DFT results

Calculations on Bi2CoMnO6 [C2/c] with hybrid DFT (HSE06) yield a computed band gap of 2.01 eV.
With hybrid DFT (HSE06), we obtain for KLi3Pa4O12 [Im-3] a computed band gap of 5.11 eV.
With hybrid DFT (HSE06), we obtain for BiMnOsO6 [P42nm] a computed band gap of 0.00 eV.
Calculations on C-type RhP3O9 with hybrid DFT (HSE06) yield a computed band gap of 4.09 eV.
Calculations on C9H16B9NO [P-1] with hybrid DFT (HSE06) yield a computed band gap of 3.83 eV.
With hybrid DFT (HSE06), we obtain for Pd8In2S [P4/mmm] a computed band gap of 0.00 eV.
Calculations on CdNi2Cl6 [P-31m] with hybrid DFT (HSE06) yield a computed band gap of 4.49 eV.
Calculations on CsSb(SO4)2 [P212121] with hybrid DFT (HSE06) yield a computed band gap of 5.67 eV.